{"compound": "Pt2AuZn3", "space_group": "P4/mmm", "method": "HSE06", "density of electronic states g(E) within roughly 0.2 eV on either side of the Fermi level [states/eV per atom]": 0.229, "arithmetic mean of the Voigt and Reuss shear moduli [GPa]": 45.33, "polycrystalline Young's modulus (Hill) [GPa]": 123.9, "second-order elastic constant C11 [GPa]": 230.3, "second-order elastic constant C12 [GPa]": 112.0, "second-order elastic constant C13 [GPa]": 139.1}
{"compound": "cubic TaOs3", "space_group": "Pm-3m, no. 221", "method": "r²SCAN+rVV10", "density of electronic states g(E) within roughly 0.2 eV on either side of the Fermi level [states/eV per atom]": 0.963, "average Fermi velocity [10⁵ m/s]": 4.993}
{"compound": "hexagonal YPd3Al2", "space_group": "P6/mmm, no. 191", "method": "r²SCAN+SOC", "density of electronic states g(E) within roughly 0.2 eV on either side of the Fermi level [states/eV per atom]": 0.473}
{"compound": "Ti2N", "space_group": "R-3m", "method": "LDA", "density of electronic states g(E) within roughly 0.2 eV on either side of the Fermi level [states/eV per atom]": 0.780, "average Fermi velocity [10⁵ m/s]": 3.104}
{"compound": "trigonal Cu2HfP2", "space_group": "P-3m1, no. 164", "method": "WC", "density of electronic states g(E) within roughly 0.2 eV on either side of the Fermi level [states/eV per atom]": 0.126}
{"compound": "tetragonal LaNiZnGe2", "space_group": "I-4m2, no. 119", "system": "on the lattice of LaPdZnGe2", "method": "r2SCAN", "density of electronic states g(E) within roughly 0.2 eV on either side of the Fermi level [states/eV per atom]": 0.304, "ħω_p (directional average) [eV]": 3.770, "ab-plane unscreened plasma frequency [eV]": 3.986, "c-axis Drude plasma frequency [eV]": 3.295, "bulk resistivity × MFP, directional mean [10⁻¹⁶ Ω m²]": 21.04, "basal-plane resistivity scaling figure of merit (ρ_0λ) [10⁻¹⁶ Ω m²]": 19.87}
{"compound": "orthorhombic Ta2RuAl", "space_group": "Immm, no. 71", "method": "r2SCAN", "density of electronic states g(E) within roughly 0.2 eV on either side of the Fermi level [states/eV per atom]": 0.639, "average Fermi velocity [10⁵ m/s]": 4.121, "ħω_p (directional average) [eV]": 4.743, "bulk resistivity × MFP, directional mean [10⁻¹⁶ Ω m²]": 10.71}
{"compound": "cubic Ba2As", "space_group": "Fm-3m, no. 225", "method": "PBEsol", "density of electronic states g(E) within roughly 0.2 eV on either side of the Fermi level [states/eV per atom]": 0.818, "average Fermi velocity [10⁵ m/s]": 3.438, "arithmetic mean of the Voigt and Reuss shear moduli [GPa]": 9.98, "polycrystalline Young's modulus (Hill) [GPa]": 26.90, "second-order elastic constant C11 [GPa]": 55.28, "second-order elastic constant C12 [GPa]": 16.62}
{"compound": "hexagonal VRu3", "space_group": "P63/mmc, no. 194", "method": "r2SCAN", "density of electronic states g(E) within roughly 0.2 eV on either side of the Fermi level [states/eV per atom]": 1.329}
{"compound": "Sn3SiGe4", "space_group": "Cm", "system": "+3% uniaxial strain along [001]", "method": "AM05", "density of electronic states g(E) within roughly 0.2 eV on either side of the Fermi level [states/eV per atom]": 0.113}
{"compound": "tetragonal Ti3NbZn2", "space_group": "P4/mmm, no. 123", "method": "HSEsol", "density of electronic states g(E) within roughly 0.2 eV on either side of the Fermi level [states/eV per atom]": 0.834}
{"compound": "Y4AgIn", "space_group": "P4/mmm", "method": "LDA", "density of electronic states g(E) within roughly 0.2 eV on either side of the Fermi level [states/eV per atom]": 1.254}